Simulation summary

[r2SCAN-L] InAu6Ag2Sb in C2, No. 5 (remark: doubtful: it includes the strain energy of another functional's geometry): ΔE_mix vs. C2/c AgAu3Sb and C2/c AgAu3In = -6.968 meV per atom